LuCoGa5 in P4/mmm was studied in LDA (VWN), where its density of states within about 0.2 eV of the Fermi level equals 0.278 states/eV per atom.
Pt4S (platinum sulfide) in P-421c, #114 (at p = 2.5 GPa) was studied in GGA-PBEsol, where its density of states within about 0.2 eV of the Fermi level equals 0.500 states/eV per atom.
the Ba-Mg-Ag-Ga compound BaMgAgGa in R3m, #160 (+3.6% [0001] uniaxial strain) was studied in LAK, where its density of states within about 0.2 eV of the Fermi level equals 0.610 states/eV per atom and its mean Fermi velocity equals 3.947 10⁵ m/s.
Cr2GaC MAX phase was studied in revTPSS, where its density of states within about 0.2 eV of the Fermi level equals 0.774 states/eV per atom.
the La-Y-Ni-Ga compound LaYNi4Ga2 in P-6m2, #187 (ε_biax = +3.6% in the (0001) plane, all other strains zero) was studied in DFT-LDA, where its density of states within about 0.2 eV of the Fermi level equals 0.632 states/eV per atom, its energy relative to the unstrained cell equals 35.36 meV/atom and its mean in-plane stress, positive in tension equals 9.090 GPa.
Within WC, the Ti-Mn-Pt compound TiMnPt2 in P4/mmm, #123 is found to have a density of states within about 0.2 eV of the Fermi level of 0.735 states/eV per atom, a mean Fermi velocity of 3.492 10⁵ m/s, a spin polarisation near the Fermi level of -43.15 %, a largest spin moment on one atom of 2.836 μB and an orbital moment of the most magnetic element of 0.049 μB.
Within HSE, the Y-Cu-Sn compound YCu2Sn2 in P4/nmm, #129 (biaxially strained by -2% in the (001) plane) is found to have a density of states within about 0.2 eV of the Fermi level of 0.283 states/eV per atom and a mean in-plane stress, positive in tension of -1.538 GPa.
PdNi2Si2 in I4/mmm (at 4 GPa) was studied in r²SCAN, where its density of states within about 0.2 eV of the Fermi level equals 0.573 states/eV per atom.
RbPrSe2 (rubidium praseodymium selenide) in R-3m, #166 (at p = 2 GPa) was studied in LDA (VWN) (remark: doubtful), where its density of states within about 0.2 eV of the Fermi level equals 3.301 states/eV per atom.
Within rVV10, HfMnSe4 in C2/m is found to have a density of states within about 0.2 eV of the Fermi level of 0.246 states/eV per atom, a spin polarisation near the Fermi level of 35.79 %, a shear modulus (Hill average) of 17.88 GPa, a Young's modulus (Hill average) of 45.76 GPa, a largest spin moment on one atom of 3.067 μB and a Poisson's ratio (Hill average) of 0.280.
Within DFT-LDA, Co4Al2Si3Ge in Cm (at 10 GPa) is found to have a density of states within about 0.2 eV of the Fermi level of 0.280 states/eV per atom.
Within r²SCAN, the Mn-Cd-Al compound MnCdAl2 in I4/mmm, #139 (constrained to the MnGaAl2 lattice) is found to have a density of states within about 0.2 eV of the Fermi level of 0.491 states/eV per atom, a mean Fermi velocity of 3.906 10⁵ m/s, a spin polarisation near the Fermi level of -41.14 % and a largest spin moment on one atom of 2.317 μB.
rutile-type WO2 (biaxially strained by +0.5% in the (100) plane) was studied in GGA-PBEsol, where its density of states within about 0.2 eV of the Fermi level equals 0.299 states/eV per atom, its energy relative to the unstrained cell equals 0.567 meV/atom and its mean in-plane stress, positive in tension equals 1.860 GPa.
Sn4SiGe3 in R3m, #160 (-1.5% [0001] uniaxial strain) was studied in optB88-vdW, where its density of states within about 0.2 eV of the Fermi level equals 0.094 states/eV per atom.
Within HSE, the Pd-Ga compound Pd2Ga in I4/mcm, #140 is found to have a density of states within about 0.2 eV of the Fermi level of 0.301 states/eV per atom.
the Y-Sc-Au-Cd compound YScAu2Cd2 in P4/mmm, #123 was studied in vdW-DF3-opt1, where its density of states within about 0.2 eV of the Fermi level equals 0.482 states/eV per atom.
V3Cr3Ge2 (vanadium chromium germanide) in R32, #155 (biaxially strained by +0.8% in the (0001) plane) was studied in r²SCAN, where its density of states within about 0.2 eV of the Fermi level equals 0.483 states/eV per atom, its energy relative to the unstrained cell equals 1.963 meV/atom and its mean in-plane stress, positive in tension equals 3.247 GPa.
HfZrS3 (hafnium zirconium sulfide) in C2/m, #12 was studied in MS1, where its density of states within about 0.2 eV of the Fermi level equals 0.438 states/eV per atom.
Within vdW-DF-cx, the Fe-Zn compound Fe3Zn in I4/mmm, #139 is found to have a density of states within about 0.2 eV of the Fermi level of 0.694 states/eV per atom, a mean Fermi velocity of 3.020 10⁵ m/s, a spin polarisation near the Fermi level of -38.21 %, a largest spin moment on one atom of 2.332 μB and an energy relative to the Fm-3m structure of -10.89 meV/atom.
the Nb-Cu compound NbCu7 in Fm-3m, #225 was studied in OFR2, where its density of states within about 0.2 eV of the Fermi level equals 0.553 states/eV per atom, its spin polarisation near the Fermi level equals 34.18 % and its largest spin moment on one atom equals 0.919 μB.
Within r2SCAN+D3(BJ), In3P2As in I4/mmm, #139 is found to have a density of states within about 0.2 eV of the Fermi level of 0.493 states/eV per atom.
Within r²SCAN, PtRhNiAl3 in P4mm (-2.4% uniaxial strain along [110]) is found to have a density of states within about 0.2 eV of the Fermi level of 0.310 states/eV per atom, an energy relative to the unstrained cell of 3.902 meV/atom and a uniaxial stress, positive in tension of -4.048 GPa.
Within r2SCAN+SOC, the Ti-Co-Pt compound Ti6CoPt in I4/mmm, #139 (biaxially strained by -1% in the (001) plane) (remark: doubtful: the average over energy may be far from the value at the Fermi level itself, and can even change the other way) is found to have a density of states within about 0.2 eV of the Fermi level of 1.145 states/eV per atom.
the La-Y compound LaY4 in R-3m, #166 was studied in r2SCAN+D3(BJ)-ATM, where its density of states within about 0.2 eV of the Fermi level equals 1.489 states/eV per atom.
Within r2SCAN-L, TiRuCo2Si5 (titanium ruthenium cobalt silicide) in P3m1, #156 is found to have a density of states within about 0.2 eV of the Fermi level of 0.293 states/eV per atom.
Within r²SCAN, the Fe-Co-Pt compound FeCo2Pt in P4/mmm, #123 is found to have a density of states within about 0.2 eV of the Fermi level of 0.708 states/eV per atom, a mean Fermi velocity of 4.321 10⁵ m/s, a spin polarisation near the Fermi level of -63.26 % and a largest spin moment on one atom of 3.056 μB.
Zr5TiGa2C2 (zirconium titanium gallium carbide) in Amm2, #38 was studied in GGA-PBEsol, where its density of states within about 0.2 eV of the Fermi level equals 0.767 states/eV per atom, its shear modulus (Hill average) equals 84.58 GPa, its Young's modulus (Hill average) equals 211.5 GPa, its Poisson's ratio (Hill average) equals 0.250, its longitudinal speed of sound in a polycrystal equals 6.199 km/s and its transverse speed of sound in a polycrystal equals 3.578 km/s.
Within r2SCAN+SOC, the Ni-Ag-Ir compound NiAgIr6 in P4/mmm, #123 is found to have a density of states within about 0.2 eV of the Fermi level of 1.035 states/eV per atom, a largest spin moment on one atom of 0.958 μB and a largest orbital moment on one atom, in size of 0.132 μB.
A15 Cr3Ir (at p = 5 GPa) was studied in r²SCAN, where its density of states within about 0.2 eV of the Fermi level equals 1.398 states/eV per atom.
Ti4Te5S in C2/m, #12 was studied in r²SCAN, where its density of states within about 0.2 eV of the Fermi level equals 0.418 states/eV per atom.
PdO2F in C2221 was studied in OFR2, where its density of states within about 0.2 eV of the Fermi level equals 0.479 states/eV per atom.
the W-Co compound WCo2 in Fd-3m, #227 was studied in r²SCAN, where its density of states within about 0.2 eV of the Fermi level equals 1.038 states/eV per atom, its spin polarisation near the Fermi level equals -20.87 %, its shear modulus (Hill average) equals 86.14 GPa, its Young's modulus (Hill average) equals 230.1 GPa, its elastic constant C11 equals 339.3 GPa and its elastic constant C12 equals 180.8 GPa.